At the r2SCAN+D3(BJ) level, an atomically thin sheet of InGa$_{3}$Se$_{4}$ (space group Cm) (2 layers) shows an average nearest-neighbour interatomic distance of 2.474 Å, a geometric thickness (center to center of the outermost atoms) of 13.21 Å and an average spacing between neighboring layers of 8.180 Å.

At the rev-vdW-DF2 level, Sb substituting for Ge in PbGe (space group F-43m) (1 in 16) shows a density of states N(E) averaged over approximately E$_{F}$ ± 0.4 eV of 0.201 states/eV per atom.

According to WC, the (010) surface plane of Ge$_{2}$SeTe (space group Cm) (8.1 Å film) has a conduction band minimum below the vacuum level of 4.1 eV.

At the PBE level, the (110) surface plane of indium mononitride (InN) (space group F$\bar{4}$3m) (3.5 Å film) shows an IP of 5.4 eV.

At the LDA level, P incorporated on the C sublattice (next to 4 Mo) in MoSiC$_{2}$ (space group P3m1) (1 in 16) shows a substitutional energy of -0.3 eV.

According to PBE, the (100) surface of In2GaP3 (space group I-4m2) (4.1 Å film) has a surface energy per unit area of 0.5 J m-2.

At the SCAN level, Fe incorporated on the Ti sublattice in TiPtS$_{2}$Se$_{2}$ (space group P$\bar{3}$m1) (1 in 4) shows a density of states N(E) averaged over approximately E$_{F}$ ± 0.4 eV of 0.324 states/eV per atom, a spin polarization ratio near the Fermi energy of -3.60 %, a total spin moment m$_{s}$ of the cell of 4.866 μ_B and a maximum site-projected spin moment of 3.585 μ_B.

At the HSE06@PBE level, the (110) surface plane of 3C-carborundum (10.9 Å film, hydrogen-capped) shows a calculated minimum direct band gap of 2.843 eV. Experimentally, bulk SiC (cubic, F-43m) has a smallest direct gap of 6.0 eV (300 K).